In experiments on SnS (herzenbergite, Pnma), the density is 5.22 g/cm³.
Q: What does r2SCAN+rVV10 give for SnS (P4/nmm)?
A: The crystallographic density Dx is 4.943 g/cm³, the mean NN distance is 2.709 Å, the unit-cell parameter a is 4.826 Å, the c is 4.349 Å and the mean distance d_avg of the 4 nearest atoms from the S site is 2.709 Å.

Q: What does PBEsol give for Ca₃MgAl₁₆ (Pm)?
A: The crystallographic density Dx is 2.402 g/cm³, the mean NN distance is 2.736 Å, the unit-cell parameter a is 6.857 Å, the b lattice parameter is 5.740 Å, the c is 10.61 Å and the conventional unit cell angle β is 107.4 degrees.